DFT results

According to HSE06, an O vacancy with added 2 H near the interface of amorphous Al2O3 on amorphous SiO2 (5.2 Å into the amorphous Al2O3 from interface 1) (remark: one site in one model; a nearby site is lower; a lower state of another sort isn't counted; includes a wider rearrangement of the stack; a lower structure may be missing; the passivant doesn't stay bonded at the defect; an unsure charge correction; not checked against measurements) has a H binding energy, positive when bound, referenced to 2 separate H_i 2.1 Å into a-Al2O3, EF at the VBM of a-Al2O3 of 1.33 eV.